First-principles data

Calculations on O/Os/Pt/Os(0001) at +4% strain with HSE06 (our DFT code) yield an oxygen adsorption energy (θ = 1/4 ML) of -3.65 eV and a work-function change Δφ at 1/4 monolayer of -0.29 eV.
Calculations on oxygen on a monolayer of Os on Ru on Os(0001) at +1% strain with the mean of r2SCAN and BEEF-vdW yield an oxygen adsorption energy (θ = 1/4 ML) of -2.72 eV, an adsorption energy of oxygen on increasing the coverage from 1/4 to 1/2 ML of -2.19 eV, an E_ads(O) from 1/2 to 1 ML of -1.59 eV, a work-function change Δφ at 1/4 monolayer of -0.02 eV, a perpendicular O vibrational frequency at 1/4 ML of 486 1/cm and an energy to exchange the top two layers with adsorbed oxygen of -0.14 eV/atom.
With the mean of r2SCAN and BEEF-vdW, we obtain for O/Rh/Ir/Rh(111) at -2.5% strain an oxygen adsorption energy (θ = 1/4 ML) of -1.93 eV, an adsorption energy of oxygen on increasing the coverage from 1/4 to 1/2 ML of -1.40 eV, an E_ads(O) from 1/2 to 1 ML of -0.11 eV, a work-function change Δφ at 1/4 monolayer of 0.71 eV, a perpendicular O vibrational frequency at 1/4 ML of 505 1/cm and an energy to exchange the top two layers with adsorbed oxygen of 0.20 eV/atom.
With r2SCAN (VASP, free layers: 3, k points: 16, layers: 6), we obtain for a +3%-strained silver (111) surface with adsorbed O atoms an oxygen adsorption energy (θ = 1/4 ML) of -0.61 eV and a work-function change Δφ at 1/4 monolayer of 1.09 eV.
With BEEF-vdW (VASP, free layers: 2, k points: 12, layers: 4), we obtain for O_ads on Au(111) covered with one monolayer of Rh (strain = +1%) an oxygen adsorption energy (θ = 1/4 ML) of -2.76 eV and an adsorption energy of oxygen on increasing the coverage from 1/4 to 1/2 ML of -2.16 eV.
With PET-MAD (a learned potential, free layers: 4, layers: 8), we obtain for O_ads on Nb(110) covered with one monolayer of Al (strain = -3%) an oxygen adsorption energy (θ = 1/4 ML) of -5.49 eV, an adsorption energy of oxygen on increasing the coverage from 1/4 to 1/2 ML of -5.44 eV, an E_ads(O) from 1/2 to 1 ML of -6.07 eV and a perpendicular O vibrational frequency at 1/4 ML of 357 1/cm.
With r2SCAN (VASP, free layers: 2, k points: 12, layers: 4, spin orbit: True), we obtain for O/Ir/Os/Ir(111) at +0.8% strain an oxygen adsorption energy (θ = 1/4 ML) of -1.55 eV and a perpendicular O vibrational frequency at 1/4 ML of 493 1/cm.
With the mean of r2SCAN and BEEF-vdW, we obtain for a -1.4%-strained iridium (111) surface with adsorbed O atoms an oxygen adsorption energy (θ = 1/4 ML) of -1.51 eV, a perpendicular O vibrational frequency at 1/4 ML of 505 1/cm and an energy to exchange the top two layers with adsorbed oxygen of 0.00 eV/atom.
With BEEF-vdW (VASP), we obtain for a -4.5%-strained nickel (111) surface with adsorbed O atoms an oxygen adsorption energy (θ = 1/4 ML) of -2.00 eV and an adsorption energy of oxygen on increasing the coverage from 1/4 to 1/2 ML of -0.62 eV.
Calculations on oxygen on a monolayer of Al on Ru(0001) at +0.5% strain with the mean of r2SCAN and BEEF-vdW yield an oxygen adsorption energy (θ = 1/4 ML) of -4.58 eV, a perpendicular O vibrational frequency at 1/4 ML of 476 1/cm and an energy to exchange the top two layers with adsorbed oxygen of 1.2 eV/atom.
Calculations on a +2%-strained copper (111) surface with adsorbed O atoms with the mean of r2SCAN and BEEF-vdW yield an oxygen adsorption energy (θ = 1/4 ML) of -1.64 eV, an adsorption energy of oxygen on increasing the coverage from 1/4 to 1/2 ML of -0.39 eV, an E_ads(O) from 1/2 to 1 ML of 1.01 eV, a work-function change Δφ at 1/4 monolayer of 1.01 eV, a perpendicular O vibrational frequency at 1/4 ML of 440 1/cm and an energy to exchange the top two layers with adsorbed oxygen of 0.00 eV/atom.
With r2SCAN (our DFT code), we obtain for oxygen on a monolayer of Co on Cu(111) at +3% strain an oxygen adsorption energy (θ = 1/4 ML) of -3.40 eV.